{"formula": "AuTaS3", "sg": "Cmcm, no. 63", "case": "under 16 GPa", "xc": "SevenNet-l3i5 (machine-learned potential)", "volume per atom [Å^3/atom]": 16.5}
{"formula": "PbCu3S2Se2", "sg": "Fmm2", "xc": "DFT (r2SCAN)", "cell length a [Å]": 7.839, "length of lattice vector b [Å]": 7.863, "unit-cell edge length c [Å]": 11.13, "crystal density [g/cm³]": 6.001, "average nearest-neighbor distance ⟨dNN⟩ [Å]": 2.343}
{"formula": "Sc4IrCo3", "sg": "P4/mmm, no. 123", "xc": "DFT (LDA)", "remark": "doubtful: it includes the strain energy of another functional's geometry", "formation enthalpy [eV atom⁻¹]": -0.57}
{"formula": "PtNi2Ge4", "sg": "R-3m, no. 166", "case": "+2.4% isotropic strain within the (0001) plane", "xc": "DFT (LDA)", "calculated band-gap energy [eV]": 0.00}
{"formula": "FeGe2F6", "sg": "P-1, no. 2", "case": "-3% isotropic strain within the (001) plane", "xc": "rev-vdW-DF2", "volume per atom [Å^3/atom]": 15.4}
{"formula": "ordered Ba0.5Ca1.5Pd3Cu", "sg": "R3m, no. 160", "xc": "MACE-MPA-0 (machine-learned potential)", "shear modulus (VRH average) [GPa]": 31.55, "VRH Young's modulus [GPa]": 82.59, "second-order elastic constant C11 [GPa]": 122.3, "second-order elastic constant C12 [GPa]": 49.49, "second-order elastic constant C13 [GPa]": 44.68, "second-order elastic constant C33 [GPa]": 125.6}
{"formula": "Ta4RhIn", "sg": "I422", "xc": "DFT (PBEsol)", "formation enthalpy [eV atom⁻¹]": 0.12}
{"formula": "LiScHf2O6", "sg": "R3, no. 146", "xc": "TASK", "remark": "doubtful", "directionally averaged hole effective mass (harmonic mean) [m0]": 2.544}
{"formula": "As8Te3", "sg": "R-3m, no. 166", "case": "under 2 GPa", "xc": "r²SCAN+D3(BJ)", "volume per atom [Å^3/atom]": 23.0}
{"formula": "Pb2CdSnTe4", "sg": "I4/mmm, no. 139", "xc": "PET-MAD-S 1.6 (machine-learned potential)", "highest zone-center phonon frequency of the computed cell [cm^-1]": 110.5, "ΔE relative to the P4mm ordered structure (29% unlike pairs) [meV/atom]": 1.348}
{"formula": "Co3NiCu2", "sg": "P4mm, no. 99", "case": "+1% equibiaxial strain in (001), other strain components zero", "xc": "DFT (PBEsol)", "average nearest-neighbor distance ⟨dNN⟩ [Å]": 2.445, "minimum first-shell distance around Cu [Å]": 2.483, "d_max from Cu to its first coordination shell [Å]": 2.552}
{"formula": "CsAgO2", "sg": "Pmmm, no. 47", "xc": "MGGAC", "calculated band-gap energy [eV]": 1.13}
{"formula": "Ca3ZnTaNbO9", "sg": "P3m1, no. 156", "xc": "MACE-MPA-0 (machine-learned potential)", "minimum optical phonon frequency ω_min at the Γ point (imaginary modes negative) [cm^-1]": -195.9}
{"formula": "Mo3Nb7", "sg": "C2/m", "xc": "hybrid DFT (HSE06)", "density of states N(E) averaged over approximately EF ± 0.2 eV [states/eV per atom]": 0.756}
{"formula": "SrSn3Ti4O12", "sg": "Amm2, no. 38", "case": "under 16 GPa", "xc": "DFT (r2SCAN)", "directionally averaged hole effective mass (harmonic mean) [m0]": 0.553}
{"formula": "Hf3CrAl2C2", "sg": "P3m1", "xc": "DFT (r2SCAN)", "remark": "doubtful: a missing or small moment may come from starting with too little spin, or none", "volume per atom [Å^3/atom]": 15.1}
{"formula": "Ta3MoN2", "sg": "P-3m1", "case": "P-3m1 order with 25% unlike pairs", "xc": "vdW-DF-cx", "density of states N(E) averaged over approximately EF ± 0.4 eV [states/eV per atom]": 0.534}
{"formula": "Cr3Pt7", "sg": "C2/m, no. 12", "xc": "DFT (r2SCAN)", "volume per atom [Å^3/atom]": 14.8}
{"formula": "HfZrPdS6", "sg": "P1, no. 1", "case": "-1% isotropic strain within the (010) plane", "xc": "r²SCAN+D3(BJ)", "energy relative to the unstrained structure [meV/atom]": 2.209, "mean biaxial stress (tension positive) [GPa]": -1.728}
{"formula": "CaPbP2O8", "sg": "C2/c", "case": "on the lattice of CaGeP2O8", "xc": "DFT (r2SCAN)", "optical transition energy (median) [eV]": 10.93}
{"formula": "LiVRuSi", "sg": "F-43m", "case": "on the lattice of LiTaRuSi", "xc": "DFT (r2SCAN)", "shear modulus (VRH average) [GPa]": 75.11, "VRH Young's modulus [GPa]": 187.6, "second-order elastic constant C11 [GPa]": 189.3, "second-order elastic constant C12 [GPa]": 92.02, "second-order elastic constant C44 [GPa]": 100.5}
{"formula": "MgZnS2", "sg": "Pmc21", "case": "-1.2% uniaxial strain along [010]", "xc": "DFT (r2SCAN)", "electron effective mass m* [m0]": 0.24}
{"formula": "3C-SiC", "sg": "F-43m", "xc": "RPA@r²SCAN", "energy difference ΔE with respect to the P63mc phase [meV/atom]": -2.27}
{"formula": "Y2CoNi4Si3", "sg": "P-4m2, no. 115", "case": "uniaxial [100] strain of +2%", "xc": "PET-OMat-S (machine-learned potential)", "volume per atom [Å^3/atom]": 14.9}